DFT results

amorphous ternary oxide containing gallium and zinc in a mole ratio of 1 to 5, Zn atom (bonded to 4 O; 3.19 Å from the defect) at interstitial H (charge -1; as H on metal; nearest metals Zn at 1.6 Å, Zn at 1.6 Å, Zn at 2.8 Å, Zn at 2.9 Å and Zn at 3.2 Å)
functional: r²SCAN
remark: such values missed their lab check; a learned potential made the glass; usually not the lowest form at this charge; includes a lasting rearrangement of the glass
zinc-67 quadrupolar coupling C_Q: -14.8 MHz
quadrupole asymmetry parameter η: 0.56

amorphous ternary oxide containing gallium and zinc in a mole ratio of 1 to 2, Zn atom (bonded to 4 O; 3.78 Å from the defect) at an O vacancy (charge 0; the missing O was bonded to 2 Ga and 2 Zn; nearest metals Ga at 1.5 Å, Zn at 1.5 Å, Ga at 1.9 Å, Zn at 2.9 Å and Ga at 3.5 Å)
functional: LAK on r2SCAN geometries
remark: such values missed their lab check; a learned potential made the glass
zinc-67 quadrupolar coupling C_Q: 32.8 MHz

amorphous ternary oxide containing indium and zinc in a mole ratio of 1 to 5, Zn atom (bonded to 5 O; to 4 O without the defect; 2.47 Å from the defect) at interstitial H (charge -1; as a hydroxyl; nearest metals Zn at 2.2 Å, Zn at 2.3 Å, Zn at 2.4 Å, Zn at 2.4 Å and Zn at 2.5 Å)
functional: LAK on r2SCAN geometries
remark: such values missed their lab check; a learned potential made the glass; metals trap two of the electrons, and in HSE06 such forms are almost never as stable as charge +1; includes a lasting rearrangement of the glass
zinc-67 quadrupolar coupling C_Q: 18.4 MHz

amorphous ternary oxide containing gallium and zinc in a mole ratio of 2 to 1, Zn atom (bonded to 4 O; 2.57 Å from the defect) at interstitial H (charge -1; as a hydroxyl; nearest metals Ga at 2.4 Å, Zn at 2.6 Å, Zn at 2.7 Å, Zn at 3.1 Å and Ga at 3.2 Å)
functional: HSE06 on r2SCAN geometries
remark: such values missed their lab check; a learned potential made the glass; metals trap two of the electrons
zinc-67 quadrupolar coupling C_Q: 19.2 MHz

amorphous ternary oxide containing indium and zinc in a mole ratio of 1 to 1, Zn atom (bonded to 4 O at 1.93 to 2.05 Å), pristine structure from quench run 5
functional: LAK on r2SCAN geometries
remark: such values missed their lab check; a learned potential made the glass
zinc-67 quadrupolar coupling C_Q: 17.1 MHz

amorphous ternary oxide containing indium and zinc in a mole ratio of 1 to 3, Zn atom (bonded to 4 O; 2.35 Å from the defect) at interstitial H (charge -1; as a hydroxyl; nearest metals Zn at 2.3 Å, Zn at 2.4 Å, Zn at 2.4 Å, In at 2.7 Å and Zn at 2.8 Å)
functional: HSE06 on r2SCAN geometries
remark: such values missed their lab check; a learned potential made the glass; it may ionize in a larger cell; metals trap two of the electrons, and in HSE06 such forms are almost never as stable as charge +1; includes a lasting rearrangement of the glass
zinc-67 quadrupolar coupling C_Q: 18.7 MHz

amorphous ternary oxide containing indium and zinc in a mole ratio of 1 to 2, Zn atom (bonded to 4 O; 2.45 Å from the defect) at interstitial H (charge -1; as a hydroxyl; nearest metals Zn at 2.2 Å, Zn at 2.5 Å, Zn at 2.6 Å, In at 2.8 Å and In at 2.9 Å)
functional: HSE06 on r2SCAN geometries
remark: such values missed their lab check; a learned potential made the glass; it may ionize in a larger cell; metals trap two of the electrons, and in HSE06 such forms are almost never as stable as charge +1
zinc-67 quadrupolar coupling C_Q: -24.4 MHz

amorphous In-Ga-Zn oxide (In:Ga:Zn = 2:1:3), Zn atom (bonded to 4 O; 2.55 Å from the defect) (the higher in coupling of 2 such) at interstitial H (charge -1; as a hydroxyl; nearest metals Zn at 2.6 Å, Zn at 2.6 Å, In at 2.6 Å, In at 2.8 Å and In at 2.8 Å)
functional: LAK on r2SCAN geometries
remark: such values missed their lab check; a learned potential made the glass; it may ionize in a larger cell; metals trap two of the electrons, and in HSE06 such forms are almost never as stable as charge +1; includes a lasting rearrangement of the glass
zinc-67 quadrupolar coupling C_Q: 22.3 MHz

amorphous ternary oxide containing gallium and zinc in a mole ratio of 1 to 1, Zn atom (bonded to 4 O; 3.58 Å from the defect) at an O vacancy holding one H (charge -1; as H on metal; the missing O was bonded to 2 Ga and 1 Zn; nearest metals Ga at 1.4 Å, Ga at 2.0 Å, Zn at 2.0 Å, Ga at 3.3 Å and Ga at 3.5 Å)
functional: LAK on r2SCAN geometries
remark: such values missed their lab check; a learned potential made the glass; metals trap two of the electrons; includes a lasting rearrangement of the glass
zinc-67 quadrupolar coupling C_Q: 27.2 MHz

amorphous In-Ga-Zn oxide (In:Ga:Zn = 1:1:2), Zn atom (with a share of the trapped electrons; neighbours O at 1.93, 1.95 and 1.98 Å; nearest metal Ga at 2.47 Å; 1.49 Å from the defect) at an O vacancy (charge 0; the missing O was bonded to 2 Ga and 1 Zn; nearest metals Zn at 1.5 Å, Ga at 1.8 Å, Ga at 2.1 Å, Zn at 3.1 Å and Zn at 3.3 Å)
functional: HSE06 on r2SCAN geometries
remark: such values missed their lab check; a learned potential made the glass; includes a lasting rearrangement of the glass; the sign means little, as η is near 1
zinc-67 quadrupolar coupling C_Q: 17.2 MHz
quadrupole asymmetry parameter η: 0.78

amorphous In-Ga-Zn oxide (In:Ga:Zn = 1:3:6), Zn atom (bonded to 4 O; 3.98 Å from the defect) at interstitial H (charge +1; as a hydroxyl; nearest metals Ga at 2.4 Å, Ga at 2.5 Å, Zn at 2.6 Å, Zn at 2.7 Å and Ga at 2.9 Å)
functional: HSE06 on r2SCAN geometries
remark: such values missed their lab check; a learned potential made the glass
zinc-67 quadrupolar coupling C_Q: 27.7 MHz

amorphous InGaZnO_x (In/Ga/Zn molar ratio 1/4/1), Zn atom (bonded to 4 O; 3.53 Å from the defect) at interstitial H (charge -1; as H on metal; nearest metals Ga at 1.7 Å, Zn at 1.8 Å, Ga at 2.8 Å, Ga at 3.0 Å and Ga at 3.1 Å)
functional: LAK on r2SCAN geometries
remark: such values missed their lab check; a learned potential made the glass; usually not the lowest form at this charge
zinc-67 quadrupolar coupling C_Q: -25.1 MHz

a-InGaZnO4 (low density, 5.24 g/cc), Zn atom (bonded to 4 O; 3.40 Å from the defect) at interstitial H (charge +1; as a hydroxyl; nearest metals Ga at 2.4 Å, In at 2.6 Å, Zn at 2.7 Å, Ga at 2.9 Å and Zn at 3.4 Å)
functional: LAK on r2SCAN geometries
remark: such values missed their lab check; a learned potential made the glass
zinc-67 quadrupolar coupling C_Q: 19.7 MHz